Q: What does r²SCAN give for KTaN<sub>2</sub> [#122]?
A: The calculated density is 5.61 g cm⁻³, the ΔE vs. competing phases is 7 meV/atom and the atomization energy per atom is 5.71 eV atom⁻¹.

Task: estimate the r²SCAN result for the (211) surface of BaPbAlTaO6 [F-43m].
Answer: specific surface energy 1.17 J/m2

Q: What does r²SCAN give for CuMg<sub>2</sub>ScSe<sub>4</sub> [#8]?
A: The volume is 22.6 Å³/atom.

Task: estimate the r²SCAN result for Ba<sub>2</sub>Ni<sub>2</sub>GeP [#12] (remark: the magnetic order is undecided).
Answer: net magnetic moment μ 0.00 μB/atom

Task: estimate the r²SCAN result for NbRuB<sub>2</sub> [#62].
Answer: G-modulus 114 GPa and E 300 GPa

Q: What does r²SCAN give for a neutral O vacancy in InPaO4 [I41/a]?
A: The change in total cell magnetization due to one vacancy is 0.00 μB.

Task: estimate the r²SCAN result for ordered Rb<sub>0.5</sub>K<sub>0.5</sub>CuTe [#10].
Answer: E<sub>f</sub> -0.70 eV atom⁻¹

Q: What does r²SCAN+rVV10 give for CsSc6In7Te14 [R-3]?
A: The calculated band-gap energy is 0.00 eV.